Simulation summary

formula  system  theory  remark  surface energy γ (mean of both faces, relative to the equally strained crystal) [J/m^2]  E_rel (ref. bulk m-phase, P21/c, at zero strain) [meV per cation]  E_bulk(parent crystal, same strain) − E_bulk(monoclinic P21/c, unstrained) [meV per cation]  abs. face-to-face vacuum-level offset [eV]
free-standing HfO₂ slab (parent phase: monoclinic P21/c, orientation: (100), cation layers: 6)  ε∥ = +3% (biaxial), no surface passivation  PBEsol on r2SCAN+rVV10 geometries  not checked against measurements  1.70  580.5  70.8  0.00